Task: estimate the rev-vdW-DF2 result for the elementary step CH3CH2CH2CH* + * → CH3CH2CH2C* + H* on Ni2Al3(10-11) with Al termination.
Answer: C-H bond length in the transition state (breaking bond) 1.62 Å, transition-state imaginary-mode wavenumber with immobile slab atoms, sign dropped 1042 cm⁻¹, net atomic Bader charges summed over the adsorbate in the transition state -2.11 e and ZPVE correction to the forward barrier height -0.15 eV

Task: estimate the G0W0@ωB97X-D3(BJ)//ωB97X-D3(BJ) result for gaseous Ag(MeCp) (name: (methylcyclopentadienyl)silver) (remark: not checked against measurements).
Answer: negative of the energy of occupied level 19 relative to vacuum, counted from the highest, degenerate levels grouped 25.6 eV

Q: What does r2SCAN+rVV10 give for the etch step (*Si)SiF3 + Br(g) → *Si• + SiBrF3(g) (Br• breaking the last Si-Si back bond; once the site has reacted with 2 F2) on Si(110), with one F on each top Si atom (1.25 nm² cell) (remark: not checked against measurements; without the halogen atom's spin-orbit coupling)?
A: The adsorption energy before reaction (negative if bound) is -0.16 eV, the energy of the separated products relative to the separated reactants is -2.61 eV and the reaction energy from the separated reactants to the adsorbed products, before desorption is -3.00 eV.

Task: estimate the r2SCAN on r2SCAN+rVV10 geometries result for a surface W atom (bonded to 10 W, and to C of the adsorbate; 0.1 Å above the adsorbate-free surface's top heavy atom; one of 3 alike) beside the adsorbed product of the step Co(C5H5)(CO)* → Co(C5H5)* + CO* (earlier: CoCp(CO)2 dissociates at its bond to CO) on adsorbate-free W (110) facet (adsorbed at an areal density of 0.88/nm²) (remark: the product may have lower forms).
Answer: ground-state Bader charge of W 0.31 e, Bader charge of W with the core hole (hole charge included) -0.28 e and spread of initial-state W 4f7/2 binding-energy shifts over like sites (maximum minus minimum) 0.21 eV

Q: What does LAK ΔSCF on r2SCAN geometries give for an O atom (neighbours Ga at 1.85 Å (which has 4 O), In at 2.01 Å (5 O), In at 2.09 Å (5 O)) in amorphous 1:2:1 indium-gallium-zinc oxide (melt-quench model no. 5, without defects) (remark: not checked against measurements; a learned potential made the glass)?
A: The EB(O 1s) − ⟨EB(O 1s, defect-free film)⟩ is -0.64 eV.

Q: What does r2SCAN meta-GGA give for hexagonal SiC (4H, P6₃mc) containing 7.6×10²⁰ S atoms/cm³ in place of 1.56% of the C atoms (periodic array of neutral dopants, site beside 4 Si (hexagonal), at the undoped r2SCAN lattice, second-lowest competing form, moved to the site beside 4 Si (quasi-cubic), site symmetry 3m) (remark: not checked against measurements)?
A: The energy relative to the preferred form with site symmetry m is 0.23 eV, the avg. NN bond length at the S atom is 2.204 Å, the minimum nearest-neighbour distance of S is 2.190 Å, the length of the longest bond between sulfur and its nearest neighbours is 2.209 Å and the off-centre displacement of sulfur is 0.00 Å.

Q: What does binary-encounter-Bethe (BEB) theory on G0W0 levels//ωB97X-D3(BJ) give for gaseous W(C6H6)2 (name: bis(benzene)tungsten) (remark: not checked against measurements)?
A: The total electron ionization (EI) cross-section maximum is 40.5 Å² and the incident electron energy at maximum ionization cross section is 64 eV.

Q: What does PBEsol on HSE06 geometries give for a Si dangling bond (backed by three Si, a centre of the Pb family) with N in place of the Si (charge 0; 0.8 Å into the Si from the interface; nearest its centre are N at 0.0 Å, Si at 1.8 Å and Si at 1.8 Å) in a stack of Si4O5N2 film on the Si(001) substrate (remark: atoms' shifts narrowly missed their lab check; one small model of the interface)?
A: The average initial-state Si 2p BE shift due to the defect for 3 atoms 3.6 Å from its center is 0.04 eV, the defect-induced Si 2p core-level binding energy shift (initial-state approximation, mean of 2 atoms at 3.7 Å from the defect centre, lower-valued of 2 groups there) is 0.05 eV, the defect-induced Si 2p BE shift without final-state effects (one atom 3.7 Å from the defect center, higher signed value of the 2 site types there) is 0.12 eV, the defect-induced O 1s core-level binding-energy shift without final-state effects, for an individual atom 3.7 Å from the defect centre is -0.10 eV, the defect-induced O 1s core-level binding-energy shift without final-state effects, for an individual atom 3.8 Å from the defect centre is -0.09 eV and the defect-induced Si 2p core-level binding-energy shift without final-state effects, for an individual atom 3.8 Å from the defect centre is 0.08 eV.